Within MEAM (force field), a (0001)-oriented Co2Mn surface (space group P-3m1) (11.8 Å thin film) is found to have a surface energy of 1.79 J/m².
Within PBEsol, a (11-20)-oriented As2Ga3Sb surface (space group P3m1) (4.1 Å thin film) is found to have an electron affinity of 3.81 eV.
Within r2SCAN, Al2As3Ga (space group Imm2) is found to have a formation energy of -0.57 eV per atom.
Within PET-OMAD-S (machine-learned potential), the (11-20) surface of R8 Ge (space group R-3) (17.5 Å film, hydrogen-capped) is found to have a surface energy relative to the bulk and H2 molecules of 0.445 J/m².
Mg3CdS4 (space group Pm-3m) was studied in LDA, where its volume equals 17.5 Å³ per atom.
A neutral Se vacancy (site 2 of 4) in Ge5Se6Sn (space group Pm) (simulation box of 24 atoms) was studied in PBEsol, where its mean outward shift of the defect site's first shell of neighbours equals -0.155 Å and its largest shift of a host atom equals 0.626 Å.
Within PBEsol+D3, a (100)-oriented H2KN surface (space group P4_2/ncm) (7.4 Å thin film) is found to have a computed band gap of 2.35 eV.
Within PBEsol, a Ti-on-Mn substitution in C1b AuMnSb (substitution level 1/8) (remark: not the ground state) is found to have a substitution energy of -0.61 eV.
Within optB86b-vdW, Zn substituting for Pd in ThPd4Al8 (space group I4/mmm) (25% Zn) is found to have a density of states within about 0.4 eV of the Fermi level of 0.317 states/eV per atom.
Within PBEsol, a neutral As-on-In antisite (site 5 of 5) in In5GaPAs5 (space group P3m1) (36-atom cell, from the pure elements) is found to have a formation energy of 1.60 eV.
Co2FeNi (space group I-4m2) was studied in EAM (force field), where its elastic constant C44 equals 106.6 GPa, its Poisson's ratio (Hill average) equals 0.342, its longitudinal speed of sound in a polycrystal equals 5.242 km/s, its transverse speed of sound in a polycrystal equals 2.567 km/s and its elastic Debye temperature equals 383.7 K.
CuSe (space group P63/mmc) was studied in PBEsol, where its formation energy equals -0.01 eV per atom. As measured, CuSe (α, P63/mmc) has a formation enthalpy of -39.5 kJ/mol (298.15 K, direct synthesis calorimetry).
a (010)-oriented Sr2PbO4-type cadmium orthostannate surface (14.9 Å thin film) was studied in SevenNet-l3i5 (machine-learned potential), where its surface energy equals 0.78 J/m².
Within HSE06@PBE, a neutral O vacancy (3-fold site) in GeHfO8SiSn (space group I-4m2) (simulation box of 24 atoms) is found to have a computed widest gap near the Fermi level of 2.123 eV and a computed gap between filled and empty levels of 2.123 eV.
Mn substituting for Co in CoAl3 (space group P4/mmm) (1 in 8) was studied in r²SCAN+rVV10, where its substitution energy equals 0.64 eV.
Within PBE, the (11-20) surface of WC-type NbN (space group P-6m2) (11.8 Å film) is found to have a surface energy of 2.86 J/m².